Calculated properties

[r²SCAN] 2H-MoS2 (space group P63/mmc), Cl on S's site next to interstitial H, 2H polytype, at the measured lattice, charge 0, Cs symmetry, local vibrational mode: the 4th highest of 5, mostly of atoms other than the defect's H, in a phonon gap (remark: its lab check passed, but had no case like this): isotope shift of the harmonic wavenumber (³⁷Cl in place of ³⁵Cl at a Cl 1.86 Å from the defect's H) = -4.3 cm-1
[rev-vdW-DF2] SiOCH₃ adsorbate on NbSi₂(101̄2), Si-terminated (remark: this method missed its lab check): formation energy (gas-phase reference states: CH₄, H₂O, SiH₄, H₂) = -0.51 eV
[HSE06 on r²SCAN geometries] phosphorus-doped Si₃Ge (space group P-4m2) at a dopant concentration of 1.5×10²¹ cm⁻³ (4.17% of the silicon sites), ordered alloy, periodic array of neutral dopants, site beside 4 Si, at the undoped r2SCAN lattice, site symmetry -42m, no spin-orbit coupling (remark: not checked against measurements; another form is close in energy, and other methods may prefer it; the sampled k-points may miss some valleys): Fermi level relative to the conduction band minimum = 0.518 eV
[transition-state theory on optB88-vdW//r²SCAN+rVV10] Cl-terminated monoclinic HfO₂(1̄11) (2.3 terminal and 6.9 bridging Cl nm⁻²), bis(cyclopentadienyl)ruthenium adsorbed, A = 1.31 nm² per cell (remark: not checked against measurements; includes the strain of a crowded layer): kB T² d ln k_des/dT for molecular desorption at 250 °C = 0.49 eV, lg(k_des/s⁻¹), molecular desorption, T = 150 °C = 10.2, lg(k_des/s⁻¹), molecular desorption, T = 250 °C = 11.3, lg(k_des/s⁻¹), molecular desorption, T = 350 °C = 12.1, lg(k_des/s⁻¹), molecular desorption, T = 450 °C = 12.6
[rev-vdW-DF2 with HSE06 band edges] rutile TiO2 (space group P42/mnm), interstitial Ta, with the pure elements as reservoirs (remark: a lower state may be missing; an unsure finite-size correction; the guest may have taken a host atom's site; not checked against measurements): midgap formation energy = -6.12 eV, ground-state defect charge for EF − EV = Eg/2 = 5 e
[HSE06 on r²SCAN geometries] amorphous indium gallium zinc oxide with an atomic ratio of In:Ga:Zn = 4:2:3, O atom (bonded to 2 In and 1 Ga; 2.83 Å from the defect) at an O vacancy holding two H (charge 0; as two H on metals; the missing O was bonded to 3 In; nearest metals In at 2.0 Å, In at 2.2 Å, In at 2.3 Å, Ga at 3.0 Å and Zn at 3.1 Å) (remark: such values missed their lab check; a learned potential made the glass): ¹⁷O C_Q = 6.12 MHz
[r²SCAN] reduced-density amorphous InGaZnO₄ (ρ = 5.24 g cm⁻³), In atom (with a share of the trapped electrons; neighbours O at 2.13, 2.14 and 2.29 Å; nearest metal In at 2.92 Å; 2.65 Å from the defect) at interstitial H (charge -1; as a hydroxyl; nearest metals Zn at 2.4 Å, Ga at 2.6 Å, In at 2.6 Å, In at 2.7 Å and Ga at 2.9 Å) (remark: a learned potential made the glass; metals trap two of the electrons, and in HSE06 such forms are almost never as stable as charge +1): ns(defect) − ns(no defect) within the same atom's sphere = 0.22
[optB88-vdW//rev-vdW-DF2] reaction Rh(EtCp)(CO)* → Rh(CO)* + (EtCp)* on Rh(111) (remark: the same calculation in rev-vdW-DF2 missed its lab check; DFT didn't follow the whole path): activation barrier relative to the adsorbed reactant = 0.65 eV
[transition-state theory with Eckart tunneling on PW6B95-D3(BJ)//ωB97X-D3(BJ)] protolytic elimination of HCl from TiCl₄ + HI to form TiCl₃I in the gas phase (remark: the same calculation in ωB97M-V missed its lab check on rates): common logarithm of the high-pressure limiting rate coefficient in cm³ molecule⁻¹ s⁻¹ at 100 °C = -21.1, common logarithm of the high-pressure limiting rate coefficient in cm³ molecule⁻¹ s⁻¹ at 200 °C = -19.2, common logarithm of the high-pressure limiting rate coefficient in cm³ molecule⁻¹ s⁻¹ at 300 °C = -18.0, common logarithm of the high-pressure limiting rate coefficient in cm³ molecule⁻¹ s⁻¹ at 400 °C = -17.0
[PBE0-D3(BJ)/SMD//B3LYP-D4] oxidation of the Ge–Si bond in the SiGe cluster model GeH(SiH₃)F-SiH₃ by H₂O₂ in aqueous solution, microsolvated by 3 additional H2O, c(etchant) = 1 mol/L, oxidation in multiple steps (remark: this method missed its lab check; the change with temperature is unreliable; ωB97M-V's barriers for Ge and SiGe are far above those from measured etch rates): log10 of the Eyring rate constant per bond (s⁻¹) at 80 °C and 1 M etchant = -3.5
[r²SCAN with HSE06 band edges + a hydrogenic model with r²SCAN's band mass] cubic BAs, lithium in an interstitial position (remark: a lower state may be missing): transition level ε(+1/0) measured from the VBM = 1.78 eV, donor ionization energy (+1/0) = 0.05 eV
[DD-PBE0] N dopant at the O site of amorphous In-Zn-O with cation ratio In:Zn = 1:5, in place of an O atom that was bonded to two Zn (2.08, 2.08 Å) and two In (2.20, 2.31 Å) (remark: a learned potential made the glass; not checked against measurements, and a related check on crystals missed; a single hole may be bound too weakly; one site in one model): donor ionization energy (+1/0) = 0.91 eV, transition level ε(0/-1) measured down from the CBM = 1.17 eV, transition level ε(+1/0) measured from the VBM = 1.90 eV, acceptor ionization energy (0/-1) = 1.64 eV